Calculated properties

Compound, Symmetry, Functional, Remark, ΔHf [eV/atom]
CSiGe₂, R3m, r²SCAN+rVV10, doubtful: it includes the strain energy of another functional's geometry, 0.53
cubic double perovskite La₂MnCoO₆, -, GGA-PBE, -, -2.42
Fe₅Co₃, Cmmm, GGA-PBE, -, -0.03
InGaO3, R32, GGA-PBEsol, -, -1.84